Task: estimate the ωB97X-D3(BJ) result for the gas-phase abstraction Sb(N(CH3)2)3 + O → Sb(CH3NCH2)(N(CH3)2)2 + OH.
Answer: Hirshfeld stockholder charge on the first product's antimony atom 0.47 e, distance between the newly bonded O and H atoms in the second product 0.98 Å, Mayer bond order of the new O-H bond in the second product 0.99 and Hirshfeld charge on O in the second product -0.17 e